formula, system, functional, remark, result
amorphous In-Zn oxide (In:Zn = 2:1), "In atom (bonded to 6 O and 1 H; to 6 O without the defect; 2.01 Å from the defect) at interstitial H (charge -1; as H on metal; nearest metals Zn at 1.9 Å, In at 2.0 Å, Zn at 2.1 Å, Zn at 2.8 Å and In at 3.3 Å)", LAK on r²SCAN geometries, "such values missed their lab check, which had only other elements; a learned potential made the glass; usually not the lowest form at this charge; the sign means little, as η is near 1", ¹¹⁵In NMR quadrupolar coupling parameter C_Q 107 MHz
amorphous-phase In2O3, "In atom (with a share of the trapped electrons; neighbours O at 2.11, 2.24, 2.36 and 2.37 Å; nearest metal In at 2.82 Å; 2.71 Å from the defect) at interstitial H (charge -1; as a hydroxyl; nearest metals In at 2.5 Å, In at 2.6 Å, In at 2.7 Å, In at 2.8 Å and In at 2.9 Å)", HSE06 on r²SCAN geometries, "such values missed their lab check, which had only other elements; a learned potential made the glass; it may ionize in a larger cell; metals trap two of the electrons, and in HSE06 such forms are almost never as stable as charge +1; includes a lasting rearrangement of the glass", ¹¹⁵In NMR quadrupolar coupling parameter C_Q -301 MHz; EFG tensor asymmetry 0.32